Calculated properties

orthorhombic AsGa2InN2 (#44), neutral V_Ga center (next to 2 N), periodic cell with 30 atoms | r²SCAN | maximum displacement of a host atom from its unrelaxed position 1.577 Å
MnIr3 (I4/mmm), neutral B interstitial, 32-atom cell | r²SCAN | maximum displacement of a host atom from its unrelaxed position 0.162 Å
triclinic C6Ta3Ti2V (#2), neutral H_i center, periodic cell with 24 atoms | r²SCAN | maximum displacement of a host atom from its unrelaxed position 0.203 Å
tetragonal Ca6O8Ru (#139), neutral V_O center (5-fold site), periodic cell with 30 atoms | GGA-PBEsol | maximum displacement of a host atom from its unrelaxed position 0.452 Å
rhombohedral Hf5N6Ti (#155), neutral B_i center, periodic cell with 48 atoms | r²SCAN | maximum displacement of a host atom from its unrelaxed position 0.586 Å
monoclinic Li2MnO6Te (#5), neutral V_O center (site 3 of 3), periodic cell with 30 atoms | r²SCAN (remark: doubtful: a reported test of magnetic order or of stability may not show what is said of it) | maximum displacement of a host atom from its unrelaxed position 1.567 Å
cubic MnNi4Pd (#216), neutral N_i center, periodic cell with 24 atoms | GGA-PBEsol | maximum displacement of a host atom from its unrelaxed position 0.347 Å
monoclinic Ga2In2STe5 (#8), neutral Ga_i center, periodic cell with 30 atoms | r²SCAN | maximum displacement of a host atom from its unrelaxed position 0.882 Å
monoclinic Ta5TiW6 (#12), neutral O_i center, periodic cell with 24 atoms | r²SCAN | maximum displacement of a host atom from its unrelaxed position 0.337 Å
triclinic I10RuY6 (#2), neutral I_i center, periodic cell with 34 atoms | HSE | maximum displacement of a host atom from its unrelaxed position 1.226 Å
tetragonal Ba4Ga (#87), neutral V_Ba center, periodic cell with 25 atoms | r²SCAN | maximum displacement of a host atom from its unrelaxed position 0.848 Å
In8P5As2Sb (Amm2), neutral H interstitial, 32-atom cell | r²SCAN | maximum displacement of a host atom from its unrelaxed position 0.642 Å
WMo8 (I4/mmm), neutral O interstitial, 27-atom cell | r²SCAN | maximum displacement of a host atom from its unrelaxed position 0.260 Å
monoclinic CaO12Sn4Sr3 (#6), neutral V_O center (site 2 of 8), periodic cell with 40 atoms | r²SCAN | maximum displacement of a host atom from its unrelaxed position 0.100 Å
InGaMgO4 (R3m), neutral H interstitial, 28-atom cell | r²SCAN | maximum displacement of a host atom from its unrelaxed position 0.431 Å
cubic GaMg6O8 (#225), neutral Mg_i center, periodic cell with 30 atoms | r²SCAN | maximum displacement of a host atom from its unrelaxed position 0.155 Å
orthorhombic AlBP2 (#31), neutral V_P center (4-fold site), periodic cell with 32 atoms | r²SCAN | maximum displacement of a host atom from its unrelaxed position 0.378 Å
trigonal K2IrF6 (potassium hexafluoroiridate(IV)) (#164), neutral H_i center, periodic cell with 27 atoms | r²SCAN | maximum displacement of a host atom from its unrelaxed position 0.368 Å
Al2Ti2GeO9 (C2/m), neutral Li interstitial, 56-atom cell | HSE | maximum displacement of a host atom from its unrelaxed position 0.311 Å
tetragonal Ag4LaMg5 (#123), neutral Ag_i center, periodic cell with 40 atoms | r²SCAN | maximum displacement of a host atom from its unrelaxed position 0.938 Å
monoclinic BeHg3S4 (#8), neutral H_i center, periodic cell with 32 atoms | r²SCAN | maximum displacement of a host atom from its unrelaxed position 0.833 Å
trigonal Br6CoCs2Sc (#164), neutral Cs_i center, periodic cell with 30 atoms | r²SCAN | maximum displacement of a host atom from its unrelaxed position 1.149 Å
monoclinic Ag2Au5Cu (#12), neutral Cu_i center, periodic cell with 32 atoms | r²SCAN | maximum displacement of a host atom from its unrelaxed position 1.091 Å
monoclinic Bi2F8Fe (#12), neutral Bi_i center, periodic cell with 33 atoms | r²SCAN | maximum displacement of a host atom from its unrelaxed position 2.020 Å
monoclinic Ge3SiSn3 (#8), neutral H_i center, periodic cell with 42 atoms | r²SCAN | maximum displacement of a host atom from its unrelaxed position 0.484 Å
monoclinic O6P2Pb (#14), neutral H_i center, periodic cell with 72 atoms | HSE | maximum displacement of a host atom from its unrelaxed position 0.815 Å
rhombohedral AsCa2Rh3 (#166), neutral H_i center, periodic cell with 24 atoms | r²SCAN | maximum displacement of a host atom from its unrelaxed position 0.125 Å
SrSnF6 (P312), neutral F vacancy, 24-atom cell | r²SCAN | maximum displacement of a host atom from its unrelaxed position 0.273 Å
orthorhombic AsB4PSb2 (#25), neutral P_i center, periodic cell with 64 atoms | r²SCAN | maximum displacement of a host atom from its unrelaxed position 1.024 Å
hexagonal HfRhSn (#190), neutral O_i center, periodic cell with 36 atoms | r²SCAN | maximum displacement of a host atom from its unrelaxed position 0.644 Å
tetragonal AsSU (#129), neutral H_i center, periodic cell with 24 atoms | GGA-PBEsol | maximum displacement of a host atom from its unrelaxed position 0.139 Å
cubic AuGeLaSr (#216), neutral N_i center, periodic cell with 32 atoms | r²SCAN | maximum displacement of a host atom from its unrelaxed position 0.443 Å